Computed values

| Crystal | Space group | System | Method | Shear modulus [GPa] | Young's modulus [GPa] |
|---|---|---|---|---|---|
| lutetium hafnium osmium boride LuHfOsB2 | P4/mbm | - | DFT (r2SCAN) | 150 | 361 |
| CdNiO3 | R-3 | - | r2SCAN+U+rVV10 | 57 | 156 |
| thallium vanadium oxide Tl5VO5 | P1 | no spin | r2SCAN+rVV10 | 9 | 23.5 |
| InGe2As | Pmn21 | - | r2SCAN+rVV10 | 38 | 96 |
| VO(AsO4) (vanadyl arsenate) | P4/n | - | r2SCAN+U | 38 | 87 |
| CoZn3 intermetallic | I4/mmm | - | DFT (r2SCAN) | 56.7 | 149 |
| scandium titanium tungsten carbide ScTi2W3C6 | R3m | - | DFT (r2SCAN) | 211 | 515 |
| hafnium beryllium germanide Hf3Be2Ge2 | Immm | - | DFT (r2SCAN) | 112 | 267 |
| copper titanium telluride Cu2TiTe3 | Pmmn | - | r2SCAN+rVV10 | 15 | 37 |
| Cu2HgSiTe4 | Pmn21 | - | r2SCAN+rVV10 | 24 | 63 |
| MgCd2ZnSb4 | P21 | - | DFT (r2SCAN) | 23 | 60 |
| rubidium copper tantalum telluride RbCu2TaTe4 | Ama2 | - | r2SCAN+rVV10 | 9 | 24 |
| Nb5MoNiCuB6 | Cm | - | DFT (r2SCAN) | 194 | 469 |
| MgAl intermetallic | Pmma | - | DFT (r2SCAN) | 27 | 70 |
| tungsten molybdenum nitride WMoN | P4/nmm | - | DFT (r2SCAN) | 145 | 381 |
| yttrium nickel oxide Y2Ni2O7 | Fd-3m | - | DFT (r2SCAN) | 116 | 294 |
| copper gallium germanide Cu4Ga3Ge | R3 | - | DFT (r2SCAN) | 20 | 56 |
| La4Se4I | I4/m | - | r2SCAN+rVV10 | 26 | 66 |
| potassium palladium fluoride KPdF5 | P212121 | - | DFT (r2SCAN) | 11 | 29 |
| aluminum telluride Al7Te10 | R32 | - | r2SCAN+rVV10 | 17 | 41 |
| LiY2NCl2 | P-3m1 | - | r2SCAN+D4 | 46 | 112 |
| K3Ta3O6(BO3)2 | P-62m | - | DFT (r2SCAN) | 65 | 172 |
| thorium iridium hydride ThIrH | P-6m2 | - | DFT (r2SCAN) | 35 | 96 |
| LaBi2 | Cmce | - | r2SCAN+rVV10 | 24 | 64 |